DFT results

formula & symmetry & system & functional & remark & result \\
\hline
rhombohedral La2CoNiO6 (11-20) & R-3, No. 148 & thickness t = 10.9 Å & HSE12s & doubtful: the run may have ended in a false, metastable or unconverged electronic or spin state & calculated energy band gap 0.00 eV \\
AuAg6Zn2 & - & (110)-cut slab, film thickness ~11 Å, plane indexed on the ordered lattice, In replacing the outermost Ag atoms & PBEsol & - & average distance from each atom to its closest neighbor 2.637 Å; thickness between the outermost atoms 11.20 Å; distance from a substituent to the closest unsubstituted atom of the slab 2.707 Å \\
corundum-type vanadium sesquioxide (11-20) & R-3c, No. 167 & thickness t = 4.8 Å & HISS & - & magnetic moment per atom 0.80 μ_B/atom \\
tetragonal VCuGa2 & P4/mmm, No. 123 & Ag_Cu center, 1 in every 8 substituted & SOGGA & doubtful: it includes the strain energy of another functional's geometry & substitution energy E_sub 0.69 eV \\
orthorhombic Sr2TaNb4CO8 & Fmm2, No. 42 & dopant pair: middle & PBEsol & doubtful & pair binding energy (negative = bound) 0.014 eV \\
tetragonal Ta2AuAl & P4mm, No. 99 & - & PBEsol & without LO-TO splitting & highest Γ-point phonon frequency 289 cm-1 \\
triclinic W2S3Se & P1, No. 1 & Te_S center (site 2 of 3), 1 in every 18 substituted & LDA & doubtful: it includes the strain energy of another functional's geometry & substitution energy E_sub 1.86 eV \\
hexagonal HoCr6Ge6 & P6/mmm, No. 191 & Si_Ge center (site 2 of 3), 16.7% Si doping & HSE06 & - & D(E) averaged from about 0.4 eV below to about 0.4 eV above EF 0.485 states/eV per atom; spin polarisation near the Fermi level -21.89 %; total spin moment per cell 7.513 μ_B; maximum site-projected spin moment 3.522 μ_B \\
trigonal CoPd4Ni3 & P3m1, No. 156 & - & PET-OMat-S (machine-learned potential) & - & c44 42.46 GPa; νH 0.356; polycrystalline P-wave velocity 4.936 km s⁻¹; transverse elastic wave velocity in the polycrystal 2.332 km s⁻¹; Debye temperature from elastic wave velocities 330.1 K \\
monoclinic ZrSnS4 & C2/c, No. 15 & 2D slab, number of layers: 1 & LDA & - & hole effective mass mh* harmonically averaged over directions 0.402 m0 \\
monoclinic Sr3CaAl8 & Cm, No. 8 & neutral V_Al center (site 1 of 4), supercell size: 36 atoms & r2SCAN & - & D(E) averaged from about 0.4 eV below to about 0.4 eV above EF 0.469 states/eV per atom \\
tetragonal Sc2ZrAl5 (100) & I4/mmm, No. 139 & thickness t = 6.1 Å & r2SCAN & - & average distance from each atom to its closest neighbor 2.871 Å; height difference between the highest and lowest nuclei in the film 4.497 Å; closest atom–atom distance 2.815 Å \\
trigonal AgCu2 (0001) & P3112, No. 151 & thickness t = 13.0 Å & HSE06 & doubtful & vacuum work function 4.50 eV \\
Ca2Pd9Bi & P4/mmm & - & WC & - & D(E) averaged from about 0.4 eV below to about 0.4 eV above EF 0.666 states/eV per atom \\
monoclinic K2IrCl2Br4 (001) & C2/m, No. 12 & thickness t = 17.5 Å & PBEsol & - & vacuum work function 5.79 eV \\
MnSe & I-4m2 & Al substituting for Mn, 1 in 16 & r2SCAN+rVV10 & doubtful: the moment doesn't fit the electron count, so bands are partly filled on this k-mesh & total spin moment per cell 4.412 μ_B; maximum site-projected spin moment 4.347 μ_B \\
orthorhombic strontium carbonate (SrCO3) & Imm2, No. 44 & neutral V_O center (4-fold site), supercell size: 30 atoms & AM05 & - & calculated width of the largest electronic gap close to EF 2.935 eV; calculated E_LUMO − E_HOMO 2.935 eV \\
tetragonal U2W (100) & I4/mmm, No. 139 & thickness t = 8.5 Å & PBEsol & - & vacuum work function 3.33 eV \\
monoclinic TiSbTe & C2/m, No. 12 & neutral Sb_Ti center, supercell size: 30 atoms, reference: pure elements & HSE06 & doubtful: it includes the strain energy of another functional's geometry & E_form 3.57 eV \\
triclinic BaAg2SnTe3Se & P1, No. 1 & - & PBEsol & - & formation enthalpy -0.56 eV per atom \\
Tb2Co2I & P63/mmc & neutral I vacancy, 30-atom cell & PBEsol+DMFT & - & maximum PM-phase persistent d-shell moment 0.272 μ_B; largest instantaneous d-shell magnetic moment 1.457 μ_B \\
HfZn3Al3 & R-3m & - & SevenNet-0 (machine-learned potential) & - & c44 24.98 GPa; ω_max(Γ) of the simulation cell 279.2 cm-1; νH 0.335; polycrystalline P-wave velocity 4.491 km s⁻¹; transverse elastic wave velocity in the polycrystal 2.240 km s⁻¹; Debye temperature from elastic wave velocities 283.7 K \\
orthorhombic Ca4Nb4SnGe3 & Amm2, No. 38 & - & PBEsol & - & calculated energy band gap 0.00 eV \\
Ta3Mo & - & (001)-cut slab, ~11 Å thick ({332} of the parent cubic lattice), outermost Ta replaced by Hf & LDA & - & vacuum work function 3.73 eV \\
BSe & Fmm2 & sheet, 1 layer & LDA & doubtful & me* 0.27 m0 \\
La2NbO5 & I4/m & Fe substituting for Nb, 1 in 4 & EV93 & - & total spin moment per cell 3.001 μ_B; maximum site-projected spin moment 2.460 μ_B \\
monoclinic Hf2ZrSe6 & C2/m, No. 12 & 2D slab, number of layers: 1 & HSE06@PBE & - & valence band maximum below the vacuum level 6.01 eV \\
monoclinic ScIn6GaN8 & Pm, No. 6 & neutral In_i center, supercell size: 32 atoms & HSE06 & - & calculated width of the largest electronic gap close to EF 0.358 eV; calculated E_LUMO − E_HOMO 0.000 eV \\
cubic Ba2MgSeO6 (110) & Fm-3m, No. 225 & thickness t = 11.2 Å & r2SCAN & - & valence band maximum below the vacuum level 5.65 eV \\
In7GaP6Sb2 & Cm & Hg substituting for In (site 4 of 5), 1 in 14 & r2SCAN & - & lattice parameter a 8.507 Å; length of lattice vector b 8.429 Å; lattice constant c 12.06 Å; average of the 4 shortest interatomic distances from the doping site 2.621 Å; volumetric strain based on volume per atom -0.292 % \\
LaYIrGa & - & (010)-cut slab, film thickness ~10 Å, plane indexed on the ordered lattice, Sn replacing the outermost Ga atoms & r2SCAN & - & D(E) averaged from about 0.2 eV below to about 0.2 eV above EF 0.710 states/eV per atom \\
monoclinic Ca3Au2Ga7 & C2/m, No. 12 & neutral H_i center, supercell size: 36 atoms & PBEsol & - & D(E) averaged from about 0.4 eV below to about 0.4 eV above EF 0.341 states/eV per atom \\